Compound; Space group; System; Theory; Remark; Result
α-TeO2; P41212; Pt on Te's site, with the pure elements as reservoirs; r2SCAN with HSE06 band edges; not checked against measurements; "formation energy ΔEf with the Fermi level at the center of the bandgap 2.86 eV; stable charge state q at midgap EF -2 e"
reaction AlH3(N(CH3)3)* → AlH2(N(CH3)3)* + H* on Al-terminated θ-CuAl2(001) precovered with 1.1 hfac per nm²; -; 1.83 nm² cell, hfac: hexafluoroacetylacetonate; rev-vdW-DF2; -; "length of the breaking Al-H bond in the transition state 2.62 angstrom; magnitude of the TS imaginary frequency with the slab atoms held fixed 400 cm⁻¹; net atomic Bader charges summed over the adsorbate in the transition state -0.79 e; ΔZPE‡ (forward) -0.05 eV"